Calculated properties

formula	symmetry	case	functional	remark	result
rhombohedral C5P4	R3c	external pressure of 1 GPa	r²SCAN+D3(BJ)	-	lowest Γ-point phonon frequency excluding acoustic modes (imaginary reported as negative) 40.05 1/cm
cubic Na3TeH	Pm-3m	-	DFT-LDA	-	ε(0) 11.7
CuB2O4	C2/c	-	MS-B86bl	not the ground state	largest local magnetic moment (spin contribution) 0.706 μB
monoclinic PbCd2Te3	Cc	-	WC	-	calculated electronic band gap 1.29 eV